First-principles data

r2SCAN+rVV10 gives rhombohedral RbPrSe₂(10-14) deposited on chalcopyrite CuBS₂(101), lattice match 2 a work of separation of 0.888 J/m², a shortest distance across of 2.33 Å and an interface dipole of -1.24 eV. r²SCAN gives the Au/Mo interface an interface energy of 0.828 J/m² and a work of separation of 3.09 J/m². r2SCAN+rVV10 with HSE06 band edges gives Pmmn RuB2(100) on P42/mnm MgH2(100), fit 2 (remark: this method failed a lab check: a barrier's change between two metals on one substrate) an electron barrier of 1.46 eV and a hole barrier of 3.42 eV. r2SCAN+rVV10 gives C2/m HgCdO2(010) on P63/mmc WSe2(0001) a work of separation of 0.400 J/m², a shortest distance across of 3.04 Å and an interface dipole of 0.216 eV. HSE06 with r2SCAN's spin-orbit shift predicts that CF on ZrSSe has a calculated lower sheet's gap of 1.38 eV and a calculated upper sheet's gap of 4.91 eV. r2SCAN+rVV10 with HSE06 band edges gives cubic ScN(100) contacted by fcc Cu(100) (remark: this method failed a lab check: a barrier's change between two metals on one substrate) an electron barrier of 0.0677 eV and a hole barrier of 0.856 eV. r2SCAN+rVV10 predicts that hexagonal PdTe(10-10) deposited on fcc Cu(110) has a work of separation of 1.78 J/m², a shortest distance across of 2.44 Å and a contact potential of 0.434 eV. r2SCAN+rVV10 with HSE06 band edges predicts that C2/c CaAl4O7(100) on P212121 BaGeO3(001) has a valence offset (film less substrate) of 0.0398 eV and a conduction offset (film less substrate) of 0.414 eV. r2SCAN with HSE06 band edges predicts that the TaY/a-Al₂O₃ interface (remark: a learned potential made the glass; doubtful) has a hole barrier of 4.92 eV. r2SCAN+rVV10 gives tetragonal NbAs(103) deposited on cubic Mg₂Ge(111) a shortest distance across of 2.51 Å and an interface dipole of 1.76 eV. r2SCAN+rVV10 with HSE06 band edges predicts that δ-ZnCl₂(100)/PbFCl-type CaHBr(001), lattice match 2 has a valence offset (film less substrate) of -1.60 eV and a conduction offset (film less substrate) of -1.19 eV. r²SCAN gives the Pt₃Si/a-HfSiO₄ interface (remark: a learned potential made the glass) a work function of the parted electrode of 5.15 eV and a unrelaxed work of separation of 0.697 J/m². r2SCAN with HSE06 band edges gives NiAs in contact with GaAs(110) (remark: this method failed a lab check: a barrier's change between two contacts on one III–V crystal; this method failed a lab check: a barrier's change between two nitrides or other such compounds on Si or Ge) an electron barrier of 0.613 eV and a hole barrier of 0.612 eV. In the lab, NiAs on GaAs shows a Schottky barrier for electrons of 0.73 eV (n-type). r2SCAN+rVV10 gives tetragonal SrMoO₄(001) deposited on trigonal CaI₂(0001) a work of separation of 0.223 J/m², a shortest distance across of 3.29 Å and an interface dipole of 0.287 eV. r2SCAN with HSE06 band edges gives the Pt₃Bi/a-SiO₂ interface (remark: a learned potential made the glass; doubtful) a hole barrier of 5.15 eV. r²SCAN predicts that Li in contact with Ge(001) has an interface energy of -1.17 J/m². r2SCAN+rVV10 predicts that Pm-3m FeRh(100) on P42/mnm TiO2(100) (remark: this method failed a lab check: work of separation) has a work of separation of 1.46 J/m². r2SCAN+rVV10 gives Co(0001) on NaTaO3(120) (orthorhombic perovskite structure) a spacing of 1.44 Å. r2SCAN+rVV10 predicts that C49 ZrSi₂(010) deposited on cubic CsPbBr₃(100) (remark: this method failed a lab check: work of separation) has a work of separation of 1.48 J/m². r2SCAN+rVV10 with HSE06 band edges predicts that rhombohedral CuRhO₂(10-14) contacted by WC-type MoP(10-10) (remark: this method failed a lab check: a barrier's change between two metals on one substrate) has an electron barrier of 1.30 eV and a hole barrier of 0.992 eV. HSE06 predicts that monoclinic Hf₃O₈Sn (P2) has a calculated least direct gap of 5.63 eV and a calculated band gap with spin-orbit coupling of 5.51 eV. a dielectric-dependent hybrid + SOC gives SrHfO3/KNbO3 on SrHfO3(001) (remark: this method failed a lab check: barrier for electrons) an electron barrier from the first layer into the second of -2.99 eV. r2SCAN+rVV10 gives P4mm BaTiO3(100) on Fd-3m CoAl2O4(100) a work of separation of 2.31 J/m², a shortest distance across of 1.76 Å and an interface dipole of 0.0166 eV. r2SCAN+rVV10 predicts that P63/mmc Sm(0001) on R3m BaTiO3(11-20) (remark: this method failed a lab check: work of separation) has a work of separation of 2.55 J/m². r2SCAN+rVV10 predicts that hexagonal SrAg₅(10-10) deposited on trigonal Pr₂O₂S(0001) has a shortest distance across of 2.45 Å and an interface dipole of 0.701 eV. r2SCAN+rVV10 predicts that trigonal CaMg₂N₂(0001) deposited on tetragonal MgF₂(100) has a work of separation of 0.648 J/m², a shortest distance across of 2.00 Å and an interface dipole of -1.43 eV. r2SCAN+rVV10 gives P4/nmm BaHI(001) on Fd-3m Si(111) a shortest distance across of 2.74 Å. r2SCAN+rVV10 with HSE06 band edges predicts that orthorhombic BaZnOS(010) contacted by δ-NbN(100) (remark: this method failed a lab check: a barrier's change between two metals on one substrate) has an electron barrier of 0.342 eV and a hole barrier of 3.04 eV. HSE06 with r2SCAN's spin-orbit shift gives an In2Se3-oct/MoSi₂N₄ van der Waals heterostructure a calculated lower sheet's gap of 2.40 eV and a calculated upper sheet's gap of 1.50 eV. r2SCAN+rVV10 gives the 1T-Nb₂CS₂ bilayer a normal stiffness of 80.3 GPa/nm, a shear stiffness of 20.3 GPa/nm and a gap between the layers' outermost nuclei of 3.03 Å. r2SCAN+rVV10 with HSE06 band edges gives tetragonal Sr₄As₂O(001)/cubic GaAs(100) a valence offset (film less substrate) of -0.720 eV and a conduction offset (film less substrate) of -0.278 eV. r2SCAN+rVV10 predicts that cubic In₂O₃(100) deposited on tetragonal BaSe₃(001) has a work of separation of 0.957 J/m², a shortest distance across of 2.62 Å and an interface dipole of 0.424 eV.